Computed values

CaAl2As2 (R-3m) by r2SCAN → highest polar LO phonon frequency 329 cm⁻¹
Sr2CaSnSe4 (P2/m) by r2SCAN and r2SCAN+rVV10 → highest polar LO phonon frequency 227 cm⁻¹
platinum pyrophosphate (PtP2O7) (P-1) by r2SCAN → highest polar LO phonon frequency 1197 cm⁻¹
Li5NCl2 (R-3m) by r2SCAN → highest polar LO phonon frequency 712 cm⁻¹
Li4Al3Ge3O12Br (P-43n) by r2SCAN → highest polar LO phonon frequency 908 cm⁻¹
KErS2 (R-3m) by r2SCAN and r2SCAN+rVV10 → highest polar LO phonon frequency 307 cm⁻¹
Sr2MgZrS5 (Cmc21) by r2SCAN → highest polar LO phonon frequency 433 cm⁻¹
CaLaGa3OS6 (P21) by r2SCAN → highest polar LO phonon frequency 648 cm⁻¹
CaLa2FeO6 (C2/m) by r2SCAN+U and HSE06 → highest polar LO phonon frequency 709 cm⁻¹
CsBiSiS4 (P21/c) by r2SCAN and r2SCAN+rVV10 → highest polar LO phonon frequency 579 cm⁻¹
BaNb2O6 (Pbam) by r2SCAN → highest polar LO phonon frequency 845 cm⁻¹
Sr3YIrO6 (R-3c) by r2SCAN → highest polar LO phonon frequency 601 cm⁻¹